First-principles data

At the r2SCAN level, Ag3TcBr2F6 (C2/m) shows an electron occupation of the 4d subshell per silver atom of 9.8, an occupied Ag 4d band center relative to the Fermi level of -2.18 eV, an electron occupation of the 4d subshell per technetium atom of 4.4, an occupied Tc 4d band center relative to the Fermi level of -4.04 eV, an electron occupation of the 4p subshell per bromine atom of 5.4 and an occupied Br 4p band center relative to the Fermi level of -2.54 eV. At the HSE06 level, ZnCrVO4 (Imma, #74) shows a calculated Eg of 2.56 eV. According to r²SCAN+rVV10, C8H22I6N2Sn2 (C2/c, #15) has an electron occupation of the 5p subshell per tin atom of 1.6, an occupied Sn 5p band centre relative to the VBM of -2.64 eV, an electron occupation of the 2p subshell per carbon atom of 3.0, an occupied C 2p band centre relative to the VBM of -5.08 eV, an electron occupation of the 5p subshell per iodine atom of 5.4 and an occupied I 5p band centre relative to the VBM of -1.67 eV. At the r²SCAN+U+rVV10 level, KV2Br8 (C2/m, #12) shows a maximum ρλ over the transport axes of 234 ×10⁻¹⁶ Ω m² and a spin polarization P of the electric current of 100 %. At the r²SCAN+rVV10 level, RbTlSb (C2/m) shows an enthalpy of formation of -0.38 eV/atom. At the r2SCAN level, Li10Zn4O9 (P4_2/nmc, #137) shows a rate of change of the band gap with pressure of 22.7 meV/GPa, a calculated dE_g/d ln V of -2.40 eV, a calculated direct-gap volume deformation potential aV of -2.40 eV and a B of 106 GPa. At the r²SCAN shifted to the HSE06 gap level, Fr4PdSi2O7 (P-1, #2) shows a photon energy at which the direct absorption coefficient reaches 1 μm⁻¹ of 4.27 eV, a calculated absorption onset energy minus bandgap of 0.34 eV, a photon energy at which the direct absorption coefficient reaches 10 μm⁻¹ of 5.18 eV, a direct absorption coefficient at 589 nm of 0.00 per μm and a maximum theoretical PV efficiency for a 0.5-micrometer-thick absorber (direct absorption only) of 0.0 %. At the r2SCAN level, La2(CN2)3 (R-3c) shows an electron band mass of 1.60 m₀.